| crystal | symmetry | case | theory | remark | result |
|---|---|---|---|---|---|
| cubic wolfram | No. 229 | free-standing [111] nanowire (d = 0.86 nm), 10 atoms per unit cell | r²SCAN | not checked against measurements | formation energy per atom relative to the parent bulk crystal at 0 K 1.789 eV/atom; excess energy per unit nominal surface area at 0 K 3.86 J/m² |
| tetragonal tantalum monophosphide | No. 109 | unsupported 0.65-nm-thick nanosheet with (112) faces, made, 6 atomic planes, top and bottom surfaces differ, upper one terminated by Ta | RPBE on rescaled r2SCAN geometries | not checked against measurements | formation energy per atom relative to the parent bulk crystal at 0 K 0.629 eV/atom; excess energy per unit nominal surface area at 0 K 2.06 J/m² |
| Pd2Si | P-62m | free-standing 0.45 nm diameter [0001] nanowire, 4 atoms per repeat, as Pd2Si2 | r²SCAN | not checked against measurements; partly reconstructed from the ideal cut | energy per atom relative to the bulk crystal at 0 K (excess atoms referenced to diamond-structure Si) 1.403 eV/atom; excess energy per unit nominal surface area at 0 K with diamond-structure silicon as the reference for surplus atoms 1.80 J/m² |
| tetragonal titanium monoaluminide | No. 123 | unsupported 1.02-nm-thick nanosheet with (001) faces, made, slab of 5 atomic layers with two Al-terminated surfaces, Miller indices based on the 4-atom cell | PBEsol on rescaled r2SCAN geometries | not checked against measurements | energy ΔE above the bulk crystal at T = 0 K with Al metal as the reservoir for atoms in excess of stoichiometry 0.274 eV/atom; excess energy normalised by nominal surface area (T = 0 K, extra atoms referred to aluminum metal) 1.40 J/m² |
| NiSi2 | Fm-3m | free-standing 1.02 nm diameter [110] nanowire, 24 atoms per repeat, as Ni8Si16 | PBEsol on rescaled r2SCAN geometries | not checked against measurements | formation energy per atom relative to the parent bulk crystal at 0 K 0.509 eV/atom; excess energy per unit nominal surface area at 0 K 1.60 J/m² |
| cubic copper | No. 225 | unsupported 0.41-nm-thick nanosheet with (111) faces, made, 2-layer slab | RPBE on rescaled r2SCAN geometries | not checked against measurements | formation energy per atom relative to the parent bulk crystal at 0 K 0.394 eV/atom; excess energy per unit nominal surface area at 0 K 1.08 J/m² |
| cubic cobalt monoaluminide | No. 221 | free-standing [111] nanowire (d = 0.84 nm), modeled as a periodic Al12Co12 cell of 24 atoms | RPBE on rescaled PBEsol geometries | not checked against measurements | formation energy per atom relative to the parent bulk crystal at 0 K 0.795 eV/atom; excess energy per unit nominal surface area at 0 K 2.29 J/m² |
| hexagonal vanadium disilicide | No. 180 | free-standing [2-1-10] nanowire (d = 0.46 nm), modeled as a periodic V2Si4 cell of 6 atoms | r²SCAN | not checked against measurements; magnetic here, unlike the bulk, perhaps spuriously | formation energy per atom relative to the parent bulk crystal at 0 K 1.291 eV/atom; excess energy per unit nominal surface area at 0 K 1.90 J/m² |
| cubic metallic rhodium | No. 225 | unsupported 0.67-nm-thick nanosheet with (110) faces, made, 5-layer slab | RPBE on rescaled r2SCAN geometries | not checked against measurements | formation energy per atom relative to the parent bulk crystal at 0 K 0.553 eV/atom; excess energy per unit nominal surface area at 0 K 2.11 J/m² |
| cubic iridium | No. 225 | unsupported 1.33-nm-thick nanosheet with (111) faces, made, 6-layer slab | PBEsol on rescaled r2SCAN geometries | not checked against measurements | formation energy per atom relative to the parent bulk crystal at 0 K 0.355 eV/atom; excess energy per unit nominal surface area at 0 K 2.69 J/m² |
| cubic gold | No. 225 | free-standing [100] nanowire (d = 1.32 nm), 32 atoms per unit cell | PBEsol on rescaled r2SCAN geometries | not checked against measurements | formation energy per atom relative to the parent bulk crystal at 0 K 0.426 eV/atom; excess energy per unit nominal surface area at 0 K 1.31 J/m² |
| TaN | P-6m2 | free-standing 0.92 nm diameter [2-1-10] nanowire, 18 atoms per repeat, as Ta9N9 | PBEsol on rescaled r2SCAN geometries | not checked against measurements | formation energy per atom relative to the parent bulk crystal at 0 K 1.019 eV/atom; excess energy per unit nominal surface area at 0 K 3.51 J/m² |
| orthorhombic titanium disilicide | No. 70 | free-standing [001] nanowire (d = 0.56 nm), a shortest and c longest, Ti5Si10 per period, 15 atoms in total | RPBE on rescaled r2SCAN geometries | not checked against measurements; partly reconstructed from the ideal cut | formation energy per atom relative to the parent bulk crystal at 0 K 0.936 eV/atom; excess energy per unit nominal surface area at 0 K 1.47 J/m² |
| NiAl | Pm-3m | free-standing 3 nm thick (100) film, 21 atomic layers, both faces Al-terminated | PBEsol on rescaled r2SCAN geometries | not checked against measurements | energy ΔE above the bulk crystal at T = 0 K with Al metal as the reservoir for atoms in excess of stoichiometry 0.074 eV/atom; excess energy normalised by nominal surface area (T = 0 K, extra atoms referred to aluminum metal) 1.52 J/m² |
| tetragonal tungsten silicide | No. 139 | unsupported 1.14-nm-thick nanosheet with (110) faces, made, 5-layer slab | r²SCAN | not checked against measurements | formation energy per atom relative to the parent bulk crystal at 0 K 0.359 eV/atom; excess energy per unit nominal surface area at 0 K 2.43 J/m² |
| cubic molybdenum | No. 229 | unsupported 1.73-nm-thick nanosheet with (100) faces, made, 11-layer slab | r²SCAN | not checked against measurements | formation energy per atom relative to the parent bulk crystal at 0 K 0.395 eV/atom; excess energy per unit nominal surface area at 0 K 3.50 J/m² |
| tetragonal copper dialuminide | No. 140 | unsupported 2.9-nm-thick nanosheet with (100) faces, made, 29 atomic layers, symmetric Al termination, as-cut d12 = 1.09 Å to the subsurface Al layer | RPBE on rescaled r2SCAN geometries | not checked against measurements | energy ΔE above the bulk crystal at T = 0 K with Al metal as the reservoir for atoms in excess of stoichiometry 0.069 eV/atom; excess energy normalised by nominal surface area (T = 0 K, extra atoms referred to aluminum metal) 1.07 J/m² |
| cubic IrAl | No. 221 | free-standing [110] nanowire (d = 0.49 nm), modeled as a periodic Al3Ir3 cell of 6 atoms | RPBE on rescaled r2SCAN geometries | not checked against measurements | formation energy per atom relative to the parent bulk crystal at 0 K 1.655 eV/atom; excess energy per unit nominal surface area at 0 K 2.37 J/m² |
| hexagonal osmium | No. 194 | unsupported 1.19-nm-thick nanosheet with (10-10) faces, made, 10 atomic layers, Os termination top and bottom, bulk-truncated d12 = 0.79 Å | r²SCAN | not checked against measurements; magnetic here, unlike the bulk, perhaps spuriously | formation energy per atom relative to the parent bulk crystal at 0 K 0.538 eV/atom; excess energy per unit nominal surface area at 0 K 3.64 J/m² |
| tetragonal tantalum monoarsenide | No. 109 | unsupported 1.8-nm-thick nanosheet with (112) faces, made, 16 atomic planes, top and bottom surfaces differ, upper one terminated by Ta | RPBE on rescaled r2SCAN geometries | not checked against measurements | formation energy per atom relative to the parent bulk crystal at 0 K 0.203 eV/atom; excess energy per unit nominal surface area at 0 K 1.65 J/m² |
| cubic aluminium | No. 225 | free-standing [111] nanowire (d = 0.45 nm), 7 atoms per unit cell | PBEsol on rescaled r2SCAN geometries | not checked against measurements | formation energy per atom relative to the parent bulk crystal at 0 K 1.185 eV/atom; excess energy per unit nominal surface area at 0 K 1.33 J/m² |
| cubic scandium trialuminide | No. 221 | free-standing [110] nanowire (d = 0.78 nm), modeled as a periodic Al12Sc4 cell of 16 atoms | r²SCAN | not checked against measurements; magnetic here, unlike the bulk, perhaps spuriously | formation energy per atom relative to the parent bulk crystal at 0 K 0.846 eV/atom; excess energy per unit nominal surface area at 0 K 1.54 J/m² |
| cubic platinum | No. 225 | unsupported 1.11-nm-thick nanosheet with (110) faces, made, 8-layer slab | GGA-PBEsol | not checked against measurements | formation energy per atom relative to the parent bulk crystal at 0 K 0.390 eV/atom; excess energy per unit nominal surface area at 0 K 2.30 J/m² |
| MoSi2 | I4/mmm | free-standing 0.58 nm diameter [110] nanowire, 9 atoms per repeat, as Mo3Si6 | r²SCAN | not checked against measurements; partly reconstructed from the ideal cut | formation energy per atom relative to the parent bulk crystal at 0 K 1.379 eV/atom; excess energy per unit nominal surface area at 0 K 2.40 J/m² |
| hexagonal ruthenium metal | No. 194 | unsupported 1.22-nm-thick nanosheet with (11-20) faces, made, 9-layer slab | RPBE on rescaled r2SCAN geometries | not checked against measurements | formation energy per atom relative to the parent bulk crystal at 0 K 0.442 eV/atom; excess energy per unit nominal surface area at 0 K 3.12 J/m² |
| orthorhombic nickel monosilicide | No. 62 | free-standing [100] nanowire (d = 1.09 nm), modeled as a periodic Ni20Si20 cell of 40 atoms | r²SCAN | not checked against measurements; partly reconstructed from the ideal cut | formation energy per atom relative to the parent bulk crystal at 0 K 0.534 eV/atom; excess energy per unit nominal surface area at 0 K 1.96 J/m² |
| Al3Ti | I4/mmm | free-standing 0.64 nm thick (001) film, D022 structure, 3 atomic layers, both faces Al-terminated | PBEsol on rescaled r2SCAN geometries | not checked against measurements | energy ΔE above the bulk crystal at T = 0 K with Al metal as the reservoir for atoms in excess of stoichiometry 0.414 eV/atom; excess energy normalised by nominal surface area (T = 0 K, extra atoms referred to aluminum metal) 1.37 J/m² |
| cubic titanium mononitride | No. 225 | free-standing [110] nanowire (d = 0.49 nm), modeled as a periodic Ti3N3 cell of 6 atoms | PBEsol on rescaled r2SCAN geometries | not checked against measurements | formation energy per atom relative to the parent bulk crystal at 0 K 1.448 eV/atom; excess energy per unit nominal surface area at 0 K 3.05 J/m² |
| cubic elemental silver | No. 225 | free-standing [110] nanowire (d = 1.51 nm), 30 atoms per unit cell | r²SCAN | not checked against measurements | formation energy per atom relative to the parent bulk crystal at 0 K 0.294 eV/atom; excess energy per unit nominal surface area at 0 K 1.03 J/m² |
| Co | P63/mmc | free-standing 0.86 nm diameter [10-10] nanowire, 24 atoms per repeat | GGA-PBEsol | not checked against measurements | formation energy per atom relative to the parent bulk crystal at 0 K 0.934 eV/atom; excess energy per unit nominal surface area at 0 K 3.12 J/m² |
| cubic cobalt disilicide | No. 225 | unsupported 0.92-nm-thick nanosheet with (111) faces, made, 9 atomic planes, both surfaces ending in Si 0.77 Å above the adjacent Co plane as cut | PBEsol on rescaled r2SCAN geometries | not checked against measurements | formation energy per atom relative to the parent bulk crystal at 0 K 0.303 eV/atom; excess energy per unit nominal surface area at 0 K 1.79 J/m² |
| cubic Mo3Al | No. 223 | free-standing [111] nanowire (d = 0.6 nm), modeled as a periodic Al4Mo12 cell of 16 atoms | RPBE on rescaled r2SCAN geometries | not checked against measurements | formation energy per atom relative to the parent bulk crystal at 0 K 1.709 eV/atom; excess energy per unit nominal surface area at 0 K 2.67 J/m² |